FeUS3 (Cmcm) by DFT-PBEsol -> crystal density 8.186 g/cc, average nearest-neighbour interatomic distance 2.365 angstrom, unit-cell edge length a 3.630 angstrom, unit-cell edge length b 10.33 angstrom, unit-cell edge length c 8.439 angstrom, mean distance between the sulfur site and the 2 closest atoms 2.283 angstrom